Simulation summary

With PBE+D3(BJ), we obtain for the (11-20) facet of Al₂NP [R3m] (3.4 Å thick) a conduction band minimum below the vacuum level of 3.34 eV.